With r²SCAN, we obtain for Ag2BiCu4O8 in I4/mmm, no. 139 a net magnetic moment of 0.07 μB/atom. Calculations on AgTaF8 in Cmcm, no. 63 with r2SCAN+rVV10 yield a bulk modulus of 35 GPa.